First-principles data

magnesium hafnate (Cmce, no. 64); HSE06@PBE; computed band gap Eg 4.87 eV
BeZnSeTe (P3m1, no. 156); WC; E_form -0.33 eV per atom
SnZnO2 (P3m1, no. 156); MACE-MPA-0 (machine-learned potential) (remark: doubtful: it relaxed to a cell whose proportions differ from the given one's by over 8%; without LO-TO splitting); highest optical phonon frequency at Γ 457 1/cm
CdIn2GeO6 (P-6m2), at 10 GPa; DFT (PBEsol); cell volume per atom 12.2 Å3/atom